Computed values

monoclinic HfO2 (P2_1/c, #14), complex formed by C at the O position and a Cu interstitial (C_O–Cu_i), charge 0, spin 1/2, on the O site with 4 Hf at a mean 2.20 Å, about C1 symmetry, nucleus: Hf with 6 O at 2.04 to 2.25 Å and 1 C at 2.33 Å, 2.33 Å from the atom with the most spin | HSE06 | net spin on the atom (in its Voronoi cell): 0.077 electrons | net s spin on the atom (in its PAW sphere): 0.002 electrons | net p spin on the atom (in its PAW sphere): 0.007 electrons | net d spin on the atom (in its PAW sphere): 0.060 electrons
ordered Hf0.5Zr0.5O2 (Pc, #7), complex formed by Sc at the Hf position and Ta at the Hf position (Sc_Hf–Ta_Hf), polar orthorhombic phase, Hf and Zr in alternate (001) planes, charge -1, spin 1/2, about C1 symmetry, nucleus: Ta with 7 O at 2.04 to 2.28 Å, part of the defect and with the most spin | DD-PBE0 on HSE06 geometries | net spin on the atom (in its Voronoi cell): 0.676 electrons
rutile SnO2, Pd at the Sn position (Pd_Sn), charge -1, spin 1/2, about C2h symmetry, nucleus: Sn with 6 O at 2.05 to 2.08 Å, 3.69 Å from the atom with the most spin, mean of 4 alike | PBEsol on HSE06 geometries | net spin on the atom (in its Voronoi cell): 0.003 electrons
zinc-blende Si0.5Ge0.5, Cr at the Si position (Cr_Si), an ordered alloy, charge -1, spin 3/2, about C3v symmetry, nucleus: Ge with 3 Si at 2.36 to 2.37 Å and 1 Cr at 2.45 Å, 2.45 Å from the atom with the most spin | DD-PBE0 on HSE06 geometries (remark: may be spin-contaminated) | net spin on the atom (in its Voronoi cell): 0.010 electrons
wurtzite GaN, complex formed by Mn at the Ga position and a Li interstitial (Mn_Ga–Li_i), charge +1, spin 2, about C1 symmetry, nucleus: Ga with 4 N at 1.93 to 1.96 Å, 3.01 Å from the atom with the most spin | HSE06 | net spin on the atom (in its Voronoi cell): 0.008 electrons | net s spin on the atom (in its PAW sphere): 0.003 electrons | net p spin on the atom (in its PAW sphere): 0.004 electrons | net d spin on the atom (in its PAW sphere): 0.002 electrons
3C-SiC (F-43m, #216), complex formed by B at the C position and B at the Si position (B_C–B_Si), 3C polytype, charge -1, spin 1/2, about C3v symmetry, nucleus: Si with 3 C at 1.89 to 1.92 Å and 1 B at 1.93 Å, 1.93 Å from the atom with the most spin, mean of 3 alike | HSE06 | net spin on the atom (in its Voronoi cell): 0.013 electrons | net s spin on the atom (in its PAW sphere): -0.001 electrons | net p spin on the atom (in its PAW sphere): -0.001 electrons | net d spin on the atom (in its PAW sphere): 0.006 electrons
w-AlN, K at the Al position (K_Al), charge +1, spin 3/2, about C3v symmetry, nucleus: Al with 4 N at 1.86 to 1.89 Å, 1.89 Å from the atom with the most spin, mean of 6 alike | r²SCAN on HSE06 geometries (remark: a state with opposed spins is lower; the ground state is unsure) | net spin on the atom (in its Voronoi cell): -0.005 electrons
rutile (TiO2), Cr at the Ti position (Cr_Ti), charge +1, spin 1/2, about C1 symmetry, nucleus: Ti with 6 O at 1.92 to 2.00 Å, 2.96 Å from the atom with the most spin | DD-PBE0 on HSE06 geometries | net spin on the atom (in its Voronoi cell): 0.006 electrons
baddeleyite (ZrO2), Ru at the Zr position (Ru_Zr), charge -3, spin 1/2, about C1 symmetry, nucleus: Ru with 4 O at 1.98 to 2.13 Å and 2 Zr at 2.68 to 2.79 Å, part of the defect and with the most spin | HSE06 (remark: this charge is never the stable one) | net spin on the atom (in its Voronoi cell): 0.928 electrons | net s spin on the atom (in its PAW sphere): 0.007 electrons | net p spin on the atom (in its PAW sphere): 0.003 electrons | net d spin on the atom (in its PAW sphere): 0.840 electrons
diamond-cubic Ge, complex formed by a Ga substitutional and the vacancy (Ga_Ge–v_Ge), at the measured lattice, charge 0, spin 1/2, about Cs symmetry, nucleus: Ge with 4 Ge at 2.45 to 2.47 Å, 4.15 Å from the atom with the most spin | PBEsol on HSE06 geometries (remark: sensitive to the k-mesh) | net spin on the atom (in its Voronoi cell): 0.026 electrons
3C-GaP, complex formed by Cd at the Ga position and a P vacancy defect (Cd_Ga–v_P), charge +1, spin 1/2, about Cs symmetry, nucleus: Ga with 4 P at 2.36 to 2.39 Å, 3.68 Å from the atom with the most spin, mean of 2 alike, the lower in isotropic coupling's size of 2 such | PBEsol on HSE06 geometries (remark: this charge is never the stable one) | net spin on the atom (in its Voronoi cell): 0.007 electrons
A-type La2O3, complex formed by Si at the La position and a La vacancy defect (Si_La–v_La), charge -1, spin 1/2, about C1 symmetry, nucleus: La with 7 O at 2.36 to 2.88 Å, 4.56 Å from the atom with the most spin | r²SCAN on HSE06 geometries (remark: this charge is never the stable one) | net spin on the atom (in its Voronoi cell): 0.005 electrons
diamond cubic Si (Fd-3m, #227), complex formed by a S substitutional and a Te substitutional (S_Si–Te_Si), charge +1, spin 1/2, about Cs symmetry, nucleus: Si with 4 Si at 2.35 to 2.36 Å, 3.87 Å from the atom with the most spin | r²SCAN on HSE06 geometries (remark: probably depends on the cell's size; sensitive to the k-mesh) | net spin on the atom (in its Voronoi cell): 0.009 electrons
zinc-blende GaAs (F-43m, #216), complex formed by N at the As position and Si at the Ga position (N_As–Si_Ga), charge 0, spin 1/2, about Cs symmetry, nucleus: Ga with 4 As at 2.45 to 2.48 Å, 6.7 Å from the atom with the most spin, mean of 2 alike | HSE06 (remark: this charge is never the stable one; probably depends on the cell's size) | net spin on the atom (in its Voronoi cell): 0.012 electrons | net s spin on the atom (in its PAW sphere): 0.006 electrons | net p spin on the atom (in its PAW sphere): 0.004 electrons | net d spin on the atom (in its PAW sphere): 0.001 electrons
diamond (C), Fe substitutional (Fe_C), charge -1, spin 1/2, about C3v symmetry, nucleus: C with 4 C at 1.49 to 1.55 Å, 2.51 Å from the atom with the most spin, mean of 3 alike | r²SCAN on HSE06 geometries | net spin on the atom (in its Voronoi cell): -0.001 electrons
β-Si3N4 (P6_3/m, #176), complex formed by Hf at the Si position and O at the N position (Hf_Si–O_N), charge 0, spin 1/2, on the N site with 3 Si at a mean 1.73 Å, about Cs symmetry, nucleus: Si with 1 O at 1.70 Å and 3 N at 1.70 to 1.75 Å, 2.96 Å from the atom with the most spin | r²SCAN on HSE06 geometries (remark: this charge is never the stable one) | net spin on the atom (in its Voronoi cell): 0.015 electrons